First-principles data

Compound	Case	Theory	Remark	Half the slab's total excess 2D stress along the 5.06 Å lattice vector (tensile positive) [N/m]	Surface excess stress per side of the slab, at right angles to the 5.06 Å cell axis (negative if compressive) [N/m]	Absolute in-plane excess shear stress per surface parallel to the 5.06 Å cell edge [N/m]
a free-standing (001) film of 6 cation layers cut from tetragonal (P42/nmc) Hf0.5Zr0.5O2	indexed on a 3.6 × 3.6 × 5.2 Å cell, Hf and Zr in alternate planes, with 2 × (O replaced by 2 F) on each face per 26 Å² cell	r2SCAN+rVV10	not checked against measurements; the film left that phase as it relaxed, and what it became depends on the search	1.30	-3.59	0.02
isolated slab with 8 metal-atom layers built from bulk ferroelectric Pca21 ZrO2 in the (101) orientation	polar axis c, with 1 NH3 taken up on each face per 37 Å² cell	r2SCAN+rVV10	not checked against measurements; includes the effect of the field from its faces' net charge; it may have no barrier to the lower form; only metastable	-2.89	1.91	1.26